The (11-20) surface of CuCo5 in P-6m2 (film thickness 3.7 Å) was studied in r²SCAN, where its work function Φ equals 4.45 eV.
Within AM05, the (10-10) surface of Y3PTe2 in P-3m1 (film thickness 10.7 Å) is found to have a work function Φ of 2.80 eV.